Simulation summary

Formula; Case; Theory; Equilibrium length of the product's newly created Ga-O bond [Å]
hydroxylated monoclinic-phase HfO2(-111) at 2.3 terminal plus 2.3 bridging OH per nm²; "reaction O-GaMe2* + H2O → O-GaMe(OH)* + CH4 (co-reactant's ligand exchange; following O-H* + GaMe3 → O-GaMe2* + CH4; the grafted Ga is bonded to one O and one OH of the surface), 1.31 nm² surface cell"; r2SCAN+rVV10; 1.92